First-principles data

| compound | method | remark | segregation energy from its most stable site in bulk Cu (negative if bound) [eV] |
|---|---|---|---|
| Mg diffusion along the Σ9 (221)[1-10] symmetric tilt grain boundary in fcc Cu | GGA-PBEsol | the same calculation in r2SCAN missed its lab check | -0.36 |